DFT results

With optB88-vdW//r²SCAN+rVV10, we obtain for the reaction OctPO3H2* → OctPO3H2 at a full inhibitor layer of octylphosphonic acid (bound by OctPO3H2 + OH* → PC8H17O3* + H* + H2O; 5.0 per nm²) on non-crystalline HfO2 with 6.7 surface OH groups per square nanometer (1.19 nm² cell) (remark: r2SCAN+rVV10 missed its lab check on layers' densities and losses; from a constrained structure, not a true saddle; one patch of a glass that a learned potential made) a barrier height of 0.29 eV.
Calculations on triisobutylaluminium adsorbed on a full inhibitor layer of (dimethylamino)trimethylsilane (bound by SiMe3(NMe2) + H* → SiC3H9* + C2H7N; 2.8 per nm²) on non-crystalline SiO2 with 4.1 surface OH groups per square nanometer (1.45 nm² cell) with transition-state theory on optB88-vdW//r²SCAN+rVV10 (remark: not checked against measurements; one patch of a glass that a learned potential made; the slab has a lower form; with estimated vibrations) yield a base-10 logarithm of the rate constant for desorption of the intact molecule in s⁻¹ at 150 °C of 8.8, a base-10 logarithm of the rate constant for desorption of the intact molecule in s⁻¹ at 250 °C of 10.8 and a base-10 logarithm of the rate constant for desorption of the intact molecule in s⁻¹ at 350 °C of 12.2.
With r²SCAN+rVV10, we obtain for Mo(CO)6 adsorbed on a full inhibitor layer of 1,3-dimethylimidazol-2-ylidene (bound by IMe → C5H7N2* + ½ H2; 3.4 per nm²) on clean (100)-oriented TiN surface (1.78 nm² cell) (remark: not checked against measurements; its electronic state is in doubt; the adsorbed precursor is ionized, so this holds only at about one per cell) an E_ads of the molecule (negative = bound) of -0.85 eV.